r2SCAN predicts that a Cu substitutional on Ag in Zr₃Ag in Pm3̄n, no. 223 (1 in 8) has a length of lattice vector a of 5.534 Å, an average distance from the dopant site to its 12 nearest neighbors of 3.061 Å and a change in average atomic volume of -0.730 %.
HSE06 predicts that a Ge substitutional on As (8-fold site) in YbCuAs₂ in P4/nmm, no. 129 (1 in 16) has an electronic DOS in a window of about ±0.4 eV centered on the Fermi energy of 0.483 states/eV per atom.